Calculated properties

Boltzmann equation in PET-MAD, on a structure that the potential relaxed and DFT didn't run on Ni3ZnNa2O8 (space group C2/m, monoclinic), temperature: 300 finished: average κL at 300 K (MLIP, BTE) = 5.86 W/(m K), lattice thermal conductivity along the most conductive direction at 300 K from the Boltzmann transport equation with a machine-learned potential = 8.13 W/(m K), lattice contribution to the thermal conductivity at 300 K, minimized over direction (Boltzmann equation, ML interatomic potential) = 2.06 W/(m K), ratio of largest to smallest principal lattice thermal conductivity at 300 K from the phonon Boltzmann equation with a machine-learnt potential = 3.94, mean lattice contribution to the thermal conductivity at 300 K with all elements monoisotopic (Boltzmann equation, machine-learnt potential) = 5.94 W/(m K), phonon ⟨Γ/ω⟩ at 300 K (MLIP, BTE) = 2.6 %
Boltzmann equation in PET-MAD, on a structure that the potential relaxed and DFT didn't run on CuSi2BP4 (space group I-4, tetragonal), temperature: 300 finished: average κL at 300 K (MLIP, BTE) = 24.79 W/(m K), lattice thermal conductivity along the most conductive direction at 300 K from the Boltzmann transport equation with a machine-learned potential = 26.39 W/(m K), lattice contribution to the thermal conductivity at 300 K, minimized over direction (Boltzmann equation, ML interatomic potential) = 21.59 W/(m K), ratio of largest to smallest principal lattice thermal conductivity at 300 K from the phonon Boltzmann equation with a machine-learnt potential = 1.22, mean lattice contribution to the thermal conductivity at 300 K with all elements monoisotopic (Boltzmann equation, machine-learnt potential) = 25.22 W/(m K), phonon ⟨Γ/ω⟩ at 300 K (MLIP, BTE) = 0.6 %
Boltzmann equation in PET-MAD, on a structure that the potential relaxed and DFT didn't run on ZrSnO4 (space group Cmmm), temperature: 300, grain: 20 finished: average κL at 300 K (MLIP, BTE) = 29.36 W/(m K), lattice thermal conductivity along the most conductive direction at 300 K from the Boltzmann transport equation with a machine-learned potential = 39.87 W/(m K), lattice contribution to the thermal conductivity at 300 K, minimized over direction (Boltzmann equation, ML interatomic potential) = 23.08 W/(m K), ratio of largest to smallest principal lattice thermal conductivity at 300 K from the phonon Boltzmann equation with a machine-learnt potential = 1.73, mean lattice contribution to the thermal conductivity at 300 K with all elements monoisotopic (Boltzmann equation, machine-learnt potential) = 30.25 W/(m K), phonon ⟨Γ/ω⟩ at 300 K (MLIP, BTE) = 1.2 %
Boltzmann equation in PET-OMAD (on a structure that the potential relaxed and DFT didn't) run on ordered Ba0.5Sr0.5TiN2 (space group P4mm, tetragonal), temperature: 300 finished: average κL at 300 K (MLIP, BTE) = 5.10 W/(m K), lattice thermal conductivity along the most conductive direction at 300 K from the Boltzmann transport equation with a machine-learned potential = 6.00 W/(m K), lattice contribution to the thermal conductivity at 300 K, minimized over direction (Boltzmann equation, ML interatomic potential) = 3.30 W/(m K), ratio of largest to smallest principal lattice thermal conductivity at 300 K from the phonon Boltzmann equation with a machine-learnt potential = 1.82, mean lattice contribution to the thermal conductivity at 300 K with all elements monoisotopic (Boltzmann equation, machine-learnt potential) = 5.10 W/(m K), phonon ⟨Γ/ω⟩ at 300 K (MLIP, BTE) = 2.1 %